{"compound": "bare a-HfO₂", "system": "reaction [C4H9S]* + Ru(tmm)(CO)3 → [C4H9S]Ru(tmm)(CO)2* + CO (Ru(tmm)(CO)3 = tricarbonyl(trimethylenemethane)ruthenium) at a full inhibitor layer of butanethiol (bound by BuSH → C4H9S* + H*; 0.8 per nm²), lateral cell area 1.19 nm², under 10 Pa of gas", "method": "transition-state theory on r2SCAN+rVV10", "remark": "not checked against measurements; an unconfirmed saddle; one patch of a glass that a learned potential made; with estimated vibrations", "log10 of the net rate per site in s⁻¹ at 150 °C, ignoring competing reactions": -8.5, "log10 of the net rate per site in s⁻¹ at 250 °C, ignoring competing reactions": -6.4, "log10 of the net rate per site in s⁻¹ at 350 °C, ignoring competing reactions": -5.3}
{"compound": "OH-terminated amorphous SiO₂ (4.1 OH nm⁻²)", "system": "reaction Mo(CO)6 → Mo(CO)5* + CO at a full inhibitor layer of octylphosphonic acid (bound by OctPO3H2 + OH* → PC8H18O3* + H2O; 4.1 per nm²), less one molecule per cell,, lateral cell area 1.45 nm², under 10 Pa of gas", "method": "transition-state theory on r2SCAN+rVV10", "remark": "not checked against measurements; an unconfirmed saddle; one patch of a glass that a learned potential made; the reference layer relaxed to a lower form; the separated products may be too high; the slab has a lower form; with estimated vibrations", "log10 of the net rate per site in s⁻¹ at 150 °C, ignoring competing reactions": -18.6, "log10 of the net rate per site in s⁻¹ at 250 °C, ignoring competing reactions": -15.1, "log10 of the net rate per site in s⁻¹ at 350 °C, ignoring competing reactions": -12.8}
{"compound": "clean (110) facet of W", "system": "reaction Ta(NtBu)(NMe2)3 → Ta(NtBu)(NMe2)2* + NMe2* (Ta(NtBu)(NMe2)3 = (tert-butylimido)tris(dimethylamido)tantalum) at a full inhibitor layer of aniline (bound by aniline → C6H6N* + ½ H2; 2.7 per nm²), lateral cell area 1.48 nm², under 10 Pa of gas", "method": "transition-state theory on r2SCAN+rVV10", "remark": "not checked against measurements; the inhibitors move aside, over an unknown barrier; the product can fall back, so it assumes a further step that takes 1 s; with estimated vibrations", "log10 of the net rate per site in s⁻¹ at 150 °C, ignoring competing reactions": -12.8, "log10 of the net rate per site in s⁻¹ at 250 °C, ignoring competing reactions": -14.0, "log10 of the net rate per site in s⁻¹ at 350 °C, ignoring competing reactions": -14.8}
{"compound": "bare Cu(111)", "system": "reaction [C3H2N2]H* + HfCl4 → [C3H2N2]HfCl3* + HCl at a full inhibitor layer of imidazole (bound by imidazole → C3H3N2* + ½ H2; 6.1 per nm²), less one molecule per cell,, 1.48 nm² cell, gas at 10 Pa", "method": "transition-state theory on r2SCAN+rVV10", "remark": "not checked against measurements; with estimated vibrations", "log10 of the net rate per site in s⁻¹ at 150 °C, ignoring competing reactions": -9.7, "log10 of the net rate per site in s⁻¹ at 250 °C, ignoring competing reactions": -7.8, "log10 of the net rate per site in s⁻¹ at 350 °C, ignoring competing reactions": -6.5}